DFT results

| crystal | case | functional | remark | shortest non-bonded adsorbate Cl to surface H distance [angstrom] | largest Δr(Ti–Cl) upon adsorption [angstrom] |
|---|---|---|---|---|---|
| adsorbed TiCl₄ on 4H-SiC(0001̄):H with every surface C site bearing one H | not dissociated, surface concentration 1.02E14 cm-2 | r²SCAN+rVV10 | the gap nearly closes, so it's sensitive to the cell and method | 2.88 | 0.010 |